Computed values

GGA-PBEsol run on Ta at the Σ = 9 (221)[1-10] symmetric tilt grain boundary in fcc Cu, 1.3 solute atoms per nm² (remark: the same calculation in r2SCAN missed its lab check) finished: segregation energy at the most favorable segregation site, referenced to the lowest-energy bulk Cu site (negative means segregation is favorable) = -0.32 eV